Relaxed structures from a DFT study of Ta at the coherent interface of Rh(111) with Ru(0001)

They can include metastable forms and reference structures, such as a clean host or a free molecule. Learned potentials proposed many of the starting structures, and made any amorphous part.

A periodic cell (Rh83Ru48Ta), relaxed in r2SCAN with the first 24 atoms held:
132
Lattice="8.0618 4.6545 0 -8.0618 4.6545 0 1.3436 -0.7757 23.9322" pbc="T T T"
Ru -1.354 2.332 19.419
Ru 1.334 2.332 19.419
Ru 4.021 2.332 19.419
Ru -5.385 4.658 19.419
Ru -2.697 4.659 19.419
Ru -0.01 4.659 19.419
Ru 2.677 4.659 19.419
Ru 5.365 4.659 19.419
Ru 8.052 4.659 19.419
Ru -1.354 6.986 19.419
Ru 1.334 6.986 19.419
Ru 4.021 6.986 19.419
Rh -0.01 1.556 21.583
Rh 2.678 1.556 21.583
Rh -6.728 3.884 21.583
Rh -4.041 3.883 21.583
Rh -1.354 3.883 21.583
Rh 1.334 3.883 21.583
Rh 4.021 3.883 21.583
Rh 6.708 3.884 21.583
Rh -2.697 6.21 21.583
Rh -0.01 6.21 21.583
Rh 2.677 6.21 21.583
Rh 5.365 6.21 21.583
Rh 1.33 0.781 2.067
Rh -2.698 3.107 2.074
Rh -0.011 3.107 2.066
Rh 2.676 3.107 2.07
Rh 5.364 3.104 2.068
Rh -4.042 5.433 2.066
Rh -1.354 5.433 2.066
Rh 1.335 5.436 2.067
Rh 4.021 5.434 2.065
Rh 6.707 5.434 2.066
Rh -0.011 7.761 2.07
Rh 2.677 7.761 2.066
Rh 5.363 4.642 4.237
Rh -5.401 4.668 4.236
Rh 0.005 4.669 4.235
Rh -4.041 2.333 4.262
Rh -1.356 2.333 4.262
Rh 1.328 2.337 4.265
Rh 4.018 2.326 4.265
Rh -2.699 4.658 4.261
Rh 2.682 4.661 4.264
Rh 8.045 4.661 4.264
Rh -1.353 6.98 4.265
Rh 1.337 6.991 4.265
Rh -2.699 1.559 6.456
Rh -0.01 1.557 6.459
Rh 2.673 1.557 6.458
Rh -6.731 3.888 6.458
Rh -4.041 3.885 6.456
Rh -1.355 3.884 6.456
Rh 1.333 3.888 6.458
Rh 4.022 3.882 6.457
Rh 6.704 3.882 6.457
Rh -2.698 6.213 6.459
Rh -0.008 6.211 6.458
Rh 2.674 6.211 6.459
Ta -2.698 3.108 8.639
Rh -1.356 0.788 8.651
Rh 1.334 0.779 8.651
Rh -5.377 3.105 8.652
Rh -0.018 3.105 8.651
Rh 2.678 3.107 8.654
Rh 5.364 3.108 8.651
Rh -4.037 5.428 8.65
Rh -1.359 5.428 8.651
Rh 1.332 5.433 8.652
Rh 4.022 5.442 8.651
Rh -0.011 7.761 8.655
Rh -1.351 2.329 10.889
Rh 1.334 2.329 10.885
Rh 4.021 2.334 10.885
Rh -5.388 4.658 10.883
Rh -2.699 4.662 10.887
Rh -0.011 4.659 10.883
Rh 2.673 4.658 10.885
Rh 5.363 4.657 10.883
Rh 8.053 4.658 10.885
Rh -1.357 6.989 10.885
Rh 1.33 6.983 10.884
Rh 4.015 6.983 10.89
Ru -2.696 1.556 13.057
Ru -0.004 1.556 13.072
Ru 2.683 1.558 13.05
Ru -6.725 3.884 13.05
Ru -4.042 3.89 13.057
Ru -1.35 3.889 13.057
Ru 1.332 3.885 13.051
Ru 4.02 3.891 13.05
Ru 6.71 3.891 13.05
Ru -2.696 6.22 13.072
Ru -0.014 6.213 13.051
Ru 2.672 6.211 13.072
Ru -4.041 2.333 15.168
Ru -1.354 2.333 15.168
Ru 1.336 2.333 15.166
Ru 4.02 2.335 15.167
Ru -5.385 4.66 15.17
Ru -2.697 4.66 15.169
Ru -0.01 4.66 15.17
Ru 2.676 4.658 15.167
Ru 5.364 4.66 15.169
Ru 8.053 4.658 15.167
Ru -1.353 6.989 15.167
Ru 1.331 6.987 15.167
Ru -2.696 1.559 17.304
Ru -0.009 1.559 17.307
Ru 2.678 1.56 17.304
Ru -6.728 3.886 17.305
Ru -4.039 3.886 17.305
Ru -1.353 3.887 17.305
Ru 1.335 3.886 17.304
Ru 4.021 3.886 17.305
Ru 6.71 3.886 17.304
Ru -2.696 6.214 17.307
Ru -0.009 6.214 17.304
Ru 2.678 6.214 17.307
Rh -1.355 0.782 23.812
Rh 1.334 0.781 23.814
Rh 4.019 0.782 23.81
Rh -5.386 3.109 23.81
Rh -2.698 3.109 23.811
Rh -0.012 3.108 23.812
Rh 2.676 3.109 23.809
Rh 5.364 3.108 23.81
Rh 8.051 3.108 23.81
Rh -1.355 5.437 23.814
Rh 1.333 5.436 23.81
Rh 4.019 5.435 23.814

A periodic cell (Rh83Ru48Ta), relaxed in r2SCAN with the first 24 atoms held:
132
Lattice="8.0618 4.6545 0 -8.0618 4.6545 0 1.3436 -0.7757 23.9322" pbc="T T T"
Ru -1.354 2.332 19.419
Ru 1.334 2.332 19.419
Ru 4.021 2.332 19.419
Ru -5.385 4.658 19.419
Ru -2.697 4.659 19.419
Ru -0.01 4.659 19.419
Ru 2.677 4.659 19.419
Ru 5.365 4.659 19.419
Ru 8.052 4.659 19.419
Ru -1.354 6.986 19.419
Ru 1.334 6.986 19.419
Ru 4.021 6.986 19.419
Rh -0.01 1.556 21.583
Rh 2.678 1.556 21.583
Rh -6.728 3.884 21.583
Rh -4.041 3.883 21.583
Rh -1.354 3.883 21.583
Rh 1.334 3.883 21.583
Rh 4.021 3.883 21.583
Rh 6.708 3.884 21.583
Rh -2.697 6.21 21.583
Rh -0.01 6.21 21.583
Rh 2.677 6.21 21.583
Rh 5.365 6.21 21.583
Rh 1.334 0.777 2.071
Rh -2.698 3.105 2.068
Rh -0.011 3.105 2.069
Rh 2.677 3.106 2.068
Rh 5.364 3.105 2.068
Rh -4.042 5.433 2.068
Rh -1.355 5.434 2.071
Rh 1.333 5.433 2.068
Rh 4.019 5.432 2.071
Rh 6.707 5.433 2.069
Rh -0.011 7.76 2.068
Rh 2.676 7.76 2.068
Rh -1.355 2.331 4.264
Rh 1.332 2.331 4.258
Rh 4.019 2.331 4.262
Rh -5.389 4.66 4.259
Rh -2.699 4.658 4.258
Rh -0.011 4.658 4.258
Rh 2.679 4.66 4.258
Rh 5.364 4.658 4.258
Rh 8.05 4.658 4.258
Rh -1.355 6.982 4.26
Rh 1.333 6.985 4.262
Rh 4.02 6.985 4.258
Rh -4.057 3.892 6.429
Rh 1.347 3.892 6.429
Rh 6.706 3.867 6.43
Rh -2.697 1.557 6.453
Rh -0.013 1.557 6.453
Rh 2.672 1.56 6.458
Rh -1.355 3.882 6.452
Rh 4.025 3.885 6.457
Rh -2.7 6.205 6.457
Rh -0.01 6.205 6.457
Rh 2.68 6.215 6.457
Rh 1.326 8.539 6.457
Rh 1.335 0.776 8.648
Rh -2.702 3.107 8.648
Rh -0.007 3.107 8.647
Rh 2.679 3.107 8.649
Rh 5.365 3.102 8.648
Rh -4.044 5.433 8.648
Rh -1.354 5.435 8.649
Rh 1.336 5.433 8.649
Rh 4.018 5.43 8.649
Rh 6.708 5.428 8.647
Rh -0.011 7.756 8.648
Rh 2.675 7.761 8.648
Ta -1.355 2.331 10.817
Rh -0.015 0.008 10.883
Rh -4.039 2.335 10.884
Rh 1.328 2.335 10.883
Rh 4.02 2.332 10.884
Rh -5.387 4.66 10.886
Rh -2.699 4.654 10.883
Rh -0.012 4.654 10.883
Rh 2.677 4.66 10.886
Rh 5.367 4.662 10.882
Rh -1.355 6.986 10.886
Rh 1.332 6.987 10.885
Ru -4.034 3.884 13.049
Ru 1.328 3.884 13.048
Ru 6.709 3.894 13.049
Ru 0 1.554 13.068
Ru 2.677 1.561 13.051
Ru -6.729 3.888 13.051
Ru -1.353 3.898 13.069
Ru 4.023 3.888 13.051
Ru -2.697 6.213 13.051
Ru -0.009 6.213 13.052
Ru 2.679 6.215 13.051
Ru 5.356 6.209 13.069
Ru -4.046 2.34 15.176
Ru -1.354 2.333 15.156
Ru 1.338 2.34 15.176
Ru 4.021 2.333 15.168
Ru -5.385 4.66 15.167
Ru -2.706 4.661 15.175
Ru -0.001 4.661 15.176
Ru 2.677 4.66 15.167
Ru 5.368 4.652 15.176
Ru 8.048 4.652 15.176
Ru -1.354 6.988 15.167
Ru 1.333 6.988 15.168
Ru -2.695 1.56 17.305
Ru -0.011 1.56 17.305
Ru 2.68 1.558 17.308
Ru -6.725 3.885 17.308
Ru -4.039 3.886 17.306
Ru -1.353 3.885 17.305
Ru 1.334 3.885 17.306
Ru 4.02 3.885 17.308
Ru 6.709 3.886 17.306
Ru -2.696 6.216 17.308
Ru -0.009 6.216 17.308
Ru 2.676 6.213 17.308
Rh 1.333 0.781 23.812
Rh 4.02 0.781 23.812
Rh -2.699 3.108 23.812
Rh -0.011 3.108 23.812
Rh 2.676 3.108 23.811
Rh 5.363 3.108 23.812
Rh 8.051 3.108 23.811
Rh -1.354 5.436 23.813
Rh 1.333 5.435 23.812
Rh 4.02 5.435 23.813
Rh 6.707 5.435 23.811
Rh 2.676 7.763 23.812

A slab (Rh83Ru48Ta), relaxed in r2SCAN with the first 24 atoms held:
132
Lattice="8.0618 4.6545 0 -8.0618 4.6545 0 0 0 34.64" pbc="T T F"
Ru -0.002 0.003 12.831
Ru -4.033 2.33 12.831
Ru -1.346 2.33 12.831
Ru 1.341 2.33 12.831
Ru 4.029 2.33 12.831
Ru -5.377 4.657 12.831
Ru -2.689 4.657 12.831
Ru -0.002 4.657 12.831
Ru 2.685 4.657 12.831
Ru 5.372 4.657 12.831
Ru -1.346 6.984 12.831
Ru 1.341 6.984 12.831
Rh -2.69 1.555 14.995
Rh -0.002 1.554 14.995
Rh 2.685 1.555 14.995
Rh -6.721 3.882 14.995
Rh -4.033 3.881 14.995
Rh -1.346 3.881 14.995
Rh 1.341 3.881 14.995
Rh 4.029 3.881 14.995
Rh 6.716 3.882 14.995
Rh -2.689 6.209 14.995
Rh -0.002 6.209 14.995
Rh 2.685 6.209 14.995
Ru -2.687 1.555 6.504
Ru -0.001 1.555 6.504
Ru 2.687 1.555 6.505
Ru -6.718 3.882 6.505
Ru -4.031 3.882 6.504
Ru -1.344 3.882 6.504
Ru 1.343 3.882 6.504
Ru 4.03 3.882 6.505
Ru 6.718 3.882 6.504
Ru -2.688 6.21 6.505
Ru 0 6.21 6.504
Ru 2.687 6.21 6.505
Ru -0.001 0.003 8.565
Ru -4.032 2.33 8.565
Ru -1.345 2.33 8.565
Ru 1.342 2.33 8.565
Ru 4.03 2.33 8.565
Ru -5.376 4.658 8.565
Ru -2.688 4.657 8.565
Ru -0.001 4.658 8.565
Ru 2.686 4.658 8.565
Ru 5.373 4.658 8.565
Ru -1.345 6.985 8.565
Ru 1.342 6.985 8.565
Ru -2.69 1.554 10.711
Ru -0.003 1.554 10.711
Ru 2.684 1.554 10.712
Ru -6.721 3.881 10.712
Ru -4.034 3.881 10.711
Ru -1.346 3.881 10.711
Ru 1.341 3.881 10.711
Ru 4.028 3.881 10.711
Ru 6.715 3.881 10.711
Ru -2.69 6.208 10.712
Ru -0.003 6.208 10.711
Ru 2.685 6.208 10.712
Rh -1.346 0.779 17.225
Rh 1.342 0.778 17.227
Rh -5.377 3.106 17.223
Rh -2.689 3.105 17.225
Rh -0.003 3.105 17.225
Rh 2.685 3.106 17.223
Rh 5.372 3.105 17.223
Rh -4.034 5.433 17.223
Rh -1.346 5.434 17.227
Rh 1.342 5.433 17.223
Rh 4.027 5.432 17.227
Rh -0.003 7.759 17.223
Rh -0.003 0.003 19.415
Rh -1.348 2.329 19.423
Rh 1.339 2.328 19.415
Rh 4.027 2.329 19.419
Rh -5.378 4.656 19.42
Rh -2.69 4.656 19.415
Rh -0.005 4.656 19.415
Rh 2.683 4.656 19.42
Rh 5.37 4.657 19.415
Rh -1.348 6.984 19.42
Rh 1.34 6.984 19.419
Rh 4.027 6.983 19.415
Rh -2.691 1.554 21.619
Rh -0.007 1.554 21.619
Rh 2.68 1.555 21.617
Rh -4.049 3.887 21.593
Rh -1.349 3.877 21.619
Rh 1.351 3.887 21.593
Rh 4.029 3.881 21.617
Rh -2.693 6.203 21.617
Rh -0.004 6.204 21.617
Rh 2.685 6.209 21.617
Rh -1.349 8.52 21.593
Rh 1.335 8.536 21.617
Rh -1.349 0.779 23.82
Rh 1.335 0.778 23.823
Rh -2.691 3.103 23.82
Rh -0.009 3.102 23.82
Rh 2.682 3.104 23.825
Rh 5.368 3.102 23.825
Rh -4.038 5.431 23.825
Rh -1.35 5.428 23.823
Rh 1.338 5.431 23.825
Rh 4.027 5.432 23.824
Rh -0.006 7.757 23.825
Rh 2.68 7.758 23.825
Rh -0.013 0.012 26.006
Rh -4.024 2.328 26.006
Rh 1.324 2.328 26.006
Rh 4.025 2.328 25.999
Rh -2.687 4.643 26.006
Rh -0.013 4.644 26.006
Rh -5.381 4.656 25.998
Rh 2.682 4.655 25.998
Rh 5.375 4.666 26.006
Rh -1.349 6.981 25.998
Rh 1.338 6.982 25.999
Ta -1.35 2.328 26.092
Rh 4.012 3.868 28.15
Rh -5.368 6.202 28.149
Rh -2.7 6.221 28.149
Rh -0.004 6.22 28.149
Rh 2.665 6.201 28.15
Rh 1.347 8.521 28.149
Rh -0.005 1.549 28.2
Rh -4.037 3.875 28.161
Rh -1.352 3.881 28.2
Rh 1.33 3.875 28.163
Rh 6.709 3.882 28.161
Rh 5.363 6.203 28.199

A slab (Rh84Ru48Ta), relaxed in r2SCAN with the first 24 atoms held:
133
Lattice="8.0618 4.6545 0 -8.0618 4.6545 0 0 0 34.64" pbc="T T F"
Ru -0.002 0.003 12.831
Ru -4.033 2.33 12.831
Ru -1.346 2.33 12.831
Ru 1.341 2.33 12.831
Ru 4.029 2.33 12.831
Ru -5.377 4.657 12.831
Ru -2.689 4.657 12.831
Ru -0.002 4.657 12.831
Ru 2.685 4.657 12.831
Ru 5.372 4.657 12.831
Ru -1.346 6.984 12.831
Ru 1.341 6.984 12.831
Rh -2.69 1.555 14.995
Rh -0.002 1.554 14.995
Rh 2.685 1.555 14.995
Rh -6.721 3.882 14.995
Rh -4.033 3.881 14.995
Rh -1.346 3.881 14.995
Rh 1.341 3.881 14.995
Rh 4.029 3.881 14.995
Rh 6.716 3.882 14.995
Rh -2.689 6.209 14.995
Rh -0.002 6.209 14.995
Rh 2.685 6.209 14.995
Ta -4.034 2.329 4.699
Ru -2.602 1.505 6.42
Ru -4.032 3.982 6.42
Ru 2.599 6.159 6.42
Ru 0.002 1.54 6.504
Ru 2.694 1.565 6.503
Ru -6.732 3.889 6.495
Ru -1.333 3.889 6.497
Ru 1.327 3.884 6.504
Ru 4.03 3.867 6.495
Ru -2.699 6.219 6.504
Ru -0.007 6.195 6.504
Ru -1.332 8.538 6.503
Ru -0.006 0.005 8.563
Ru -4.033 2.33 8.589
Ru -1.346 2.34 8.58
Ru 1.341 2.33 8.568
Ru 4.028 2.325 8.563
Ru -5.385 4.652 8.579
Ru -2.681 4.652 8.58
Ru 0.003 4.66 8.564
Ru 2.694 4.652 8.579
Ru 5.364 4.652 8.579
Ru -1.345 6.984 8.568
Ru 1.341 6.994 8.579
Ru -2.687 1.551 10.705
Ru -0.002 1.554 10.71
Ru 2.683 1.554 10.711
Ru -6.718 3.879 10.724
Ru -4.034 3.885 10.705
Ru -1.349 3.88 10.723
Ru 1.341 3.88 10.711
Ru 4.028 3.884 10.723
Ru 6.715 3.88 10.711
Ru -2.69 6.208 10.71
Ru -0.003 6.209 10.711
Ru 2.68 6.206 10.704
Rh -1.346 0.776 17.224
Rh 1.341 0.777 17.224
Rh -5.378 3.104 17.224
Rh -2.69 3.104 17.225
Rh -0.004 3.104 17.224
Rh 2.683 3.105 17.224
Rh 5.371 3.104 17.224
Rh -4.034 5.433 17.224
Rh -1.347 5.431 17.224
Rh 1.339 5.431 17.224
Rh 4.028 5.431 17.224
Rh -0.003 7.758 17.224
Rh -1.349 2.327 19.416
Rh 1.338 2.327 19.416
Rh 4.025 2.327 19.418
Rh -5.38 4.654 19.416
Rh -2.693 4.654 19.416
Rh -0.006 4.654 19.418
Rh 2.682 4.654 19.416
Rh 5.369 4.654 19.416
Rh 8.056 4.654 19.418
Rh -1.349 6.981 19.416
Rh 1.338 6.981 19.416
Rh 4.025 6.981 19.416
Rh -0.007 1.55 21.611
Rh 2.68 1.55 21.611
Rh -4.038 3.877 21.61
Rh -1.351 3.877 21.61
Rh 1.337 3.877 21.611
Rh 4.024 3.877 21.611
Rh 6.711 3.877 21.611
Rh -2.694 6.204 21.611
Rh -0.007 6.204 21.611
Rh 2.681 6.205 21.61
Rh 5.367 6.204 21.61
Rh 1.337 8.531 21.611
Rh 1.335 0.773 23.815
Rh -2.696 3.1 23.815
Rh -0.008 3.1 23.815
Rh 2.679 3.1 23.815
Rh 5.366 3.1 23.815
Rh -4.039 5.427 23.816
Rh -1.352 5.427 23.815
Rh 1.335 5.427 23.816
Rh 4.022 5.427 23.815
Rh 6.71 5.427 23.816
Rh -0.009 7.754 23.815
Rh 2.679 7.755 23.815
Rh -1.352 2.324 25.993
Rh 1.335 2.324 25.993
Rh 4.023 2.324 25.993
Rh -5.383 4.651 25.993
Rh -2.695 4.651 25.993
Rh -0.008 4.651 25.993
Rh 2.679 4.652 25.993
Rh 5.366 4.652 25.993
Rh 8.054 4.651 25.993
Rh -1.352 6.979 25.993
Rh 1.336 6.979 25.993
Rh 4.023 6.979 25.993
Rh -0.011 1.546 28.146
Rh 2.676 1.546 28.146
Rh -4.042 3.874 28.146
Rh -1.355 3.874 28.146
Rh 1.332 3.874 28.146
Rh 4.019 3.874 28.146
Rh 6.707 3.874 28.146
Rh -2.699 6.201 28.146
Rh -0.011 6.201 28.146
Rh 2.676 6.201 28.146
Rh 5.363 6.201 28.146
Rh 1.332 8.528 28.146
